gaseous Hf(SH)2 (name: bis(sulfanyl)hafnium) was studied in binary-encounter-Bethe (BEB) theory on G0W0 levels//ωB97X-D3(BJ) (remark: not checked against measurements), where its electron-impact ionisation rate coefficient for Maxwellian electrons at kT = 2 eV equals 1.3e-15 m³/s, its electron-impact ionisation rate coefficient for Maxwellian electrons at kT = 3 eV equals 7.4e-15 m³/s, its electron-impact ionisation rate coefficient for Maxwellian electrons at kT = 5 eV equals 3.5e-14 m³/s and its electron-impact ionisation rate coefficient for Maxwellian electrons at kT = 10 eV equals 1.4e-13 m³/s. Within DFT-PBEsol, randomly placed interstitial C atoms in cubic CoSi (cobalt monosilicide) (P213) (c = 6.2/100 per lattice site, FM starting guess) (remark: the interstitials may not be on their most stable site; a cell changed shape, which a film might not allow; not fully relaxed) is found to have a typical C–C nearest-neighbor distance of 2.82 Å, a typical dNN(C→Co) of 1.89 Å, a typical dNN(C→Si) of 1.89 Å, a typical Co–Co nearest-neighbor distance of 2.64 Å, a typical dNN(Co→Si) of 2.29 Å and a typical Si–Si nearest-neighbor distance of 2.65 Å. Within r²SCAN+rVV10, the etch step *NH + HBr(g) → Br (on 3 Mo) + *NH-H (HBr splitting its H-Br bond; once the site has reacted with 1 HBr) on clean (001) facet of β-Mo2N (1.44 nm² surface cell) (remark: r2SCAN+rVV10's magnetism here may be an artefact; the surface is metastable, as it has a lower form) is found to have a zero-point correction to ΔEr, infinitely separated reactants to product of 0.20 eV. F on O's site in amorphous In-Zn oxide (In:Zn = 1:1) (at an O site originally bonded to Zn at 1.96 Å, In at 2.09 Å, In at 2.14 Å, Zn at 2.22 Å) was studied in DD-PBE0 (remark: a learned potential made the glass; not checked against measurements; one site in one model), where its Fermi level, counted upwards from the conduction band minimum, at which the ion takes two electrons and parts into a neutral O vacancy and a distant ion (charge +1) equals 0.44 eV.